Calculated properties

YPd8P2 (C2/m, #12) | r2SCAN | mean Bader charge (Y): 1.89 e | mean Bader charge (Pd): -0.23 e | mean Bader charge (P): -0.01 e